Computed values

- clean silicon (001) 2×1 surface under an equibiaxial in-plane strain of −3.0%, neutral Te atom on Si's site, 2.22 nm² surface cell: HSE06-D3(BJ)//r2SCAN+rVV10 (remark: r2SCAN+rVV10 missed its lab check; its electronic state is in doubt; may include the trapping of the dopant's carrier) E_seg(9→2), negative = favourable -1.68 eV, ΔE(9→3) between dimer rows, negative when favorable -0.83 eV, fourth-layer segregation energy between the dimer rows, referenced to the ninth layer, negative if favourable -0.57 eV, E_seg(9→6), negative = favourable -0.24 eV